First-principles data

crystal & symmetry & theory & result & experimental value \\
\hline
rhombohedral CNVZr & R3m & rev-vdW-DF2 & DOS within ~0.2 eV of EF 0.455 states/eV per atom; mean Fermi velocity ⟨vF⟩ 3.954 10⁵ m/s & - \\
rhombohedral iron palladium & R-3m & r2SCAN+rVV10 & DOS within ~0.2 eV of EF 0.794 states/eV per atom; mean Fermi velocity ⟨vF⟩ 4.190 10⁵ m/s; near-EF spin polarization -66.76 %; largest local magnetic moment (spin contribution) 3.104 Bohr magnetons & FePd (CuAu type, P4/mmm): ordered moment 2.9 μB (for Fe, ordered state) \\
monoclinic tin monoxide & C2/m & DFT-PBE & DOS within ~0.2 eV of EF 0.165 states/eV per atom & - \\
tetragonal AgAl₂Ti & P4/mmm & DFT-PBEsol & DOS within ~0.2 eV of EF 0.483 states/eV per atom; mean Fermi velocity ⟨vF⟩ 4.567 10⁵ m/s; direction-averaged Drude plasma frequency 4.391 eV; Drude plasma frequency for light polarized in the basal plane 3.996 eV; ωp ∥ c 5.089 eV; directionally averaged resistivity–mean free path product 14.02 10⁻¹⁶ Ω m² & - \\